Calculated properties

Formula, Symmetry, Case, Functional, Remark, Result
HfSiO4, I41/amd, "Sn on Hf's site, charge +1, spin 1/2, about C1 symmetry, nucleus: Si with 4 O at 1.60 to 1.66 Å, 1.66 Å from the atom with the most spin", r²SCAN on HSE06 geometries, -, site spin magnetisation (Voronoi-cell integration) -0.008 electrons
diamond-cubic germanium, -, "S-vacancy complex (SGe–VGe), at the measured lattice, charge +1, spin 1/2, about Cs symmetry, nucleus: Ge with 3 Ge at 2.47 to 2.54 Å, 3.52 Å from the atom with the most spin, mean of 2 alike", hybrid DFT (HSE06), probably depends on the cell's size; sensitive to the k-mesh, site spin magnetisation (Voronoi-cell integration) 0.049 electrons; s-orbital spin population in the atom's PAW sphere 0.010 electrons; integrated p spin density inside the atomic PAW sphere 0.017 electrons; d-projected spin magnetization within the atom's PAW sphere 0.002 electrons
C, Fd-3m, "B on C's site next to Be on C's site, charge 0, spin 1/2, about Cs symmetry, nucleus: C with 3 C at 1.49 to 1.54 Å and 1 Be at 1.60 Å, 2.76 Å from the atom with the most spin, mean of 2 alike", r²SCAN on HSE06 geometries, probably depends on the cell's size, site spin magnetisation (Voronoi-cell integration) 0.046 electrons
α-Al2O3, R-3c, "vanadium (V, which isn't a vacancy) on Al's site, charge -1, spin 3/2, about C3 symmetry, nucleus: V with 6 O at 2.03 to 2.08 Å, part of the defect and with the most spin", r²SCAN on HSE06 geometries, -, site spin magnetisation (Voronoi-cell integration) 2.627 electrons
hafnium zirconate, Pc, "Pt atom occupying a Hf lattice site (PtHf), polar orthorhombic phase, Hf and Zr in alternate (001) planes, charge -1, spin 1/2, about C1 symmetry, nucleus: Pt with 5 O at 2.02 to 2.20 Å, part of the defect and with the most spin", hybrid DFT (HSE06), -, site spin magnetisation (Voronoi-cell integration) 0.664 electrons; s-orbital spin population in the atom's PAW sphere 0.023 electrons; integrated p spin density inside the atomic PAW sphere 0.004 electrons; d-projected spin magnetization within the atom's PAW sphere 0.593 electrons
ferroelectric orthorhombic hafnium(IV) oxide, -, "Zr–vacancy defect pair (ZrHf–VO), charge -1, spin 1/2, on the O site with 4 Hf at a mean 2.18 Å, about C1 symmetry, nucleus: Hf with 6 O at 2.04 to 2.22 Å, 3.36 Å from the atom with the most spin", r²SCAN on HSE06 geometries, the electron may be partly the host's own, site spin magnetisation (Voronoi-cell integration) 0.124 electrons
w-aluminium nitride, -, "Sc–Ti defect pair (ScAl–TiAl), charge -1, spin 1, about Cs symmetry, nucleus: Ti with 4 N at 2.03 to 2.22 Å, part of the defect and with the most spin", DD-PBE0 on HSE06 geometries, -, site spin magnetisation (Voronoi-cell integration) 1.419 electrons
A-type lanthanum sesquioxide, -, "N–Zr defect pair (NO–ZrLa), charge +3, spin 1/2, on the O site with 4 La at a mean 2.39 Å, about C1 symmetry, nucleus: La with 7 O at 2.31 to 2.94 Å and 1 N at 2.70 Å, 2.7 Å from the atom with the most spin", DD-PBE0 on HSE06 geometries, -, site spin magnetisation (Voronoi-cell integration) 0.021 electrons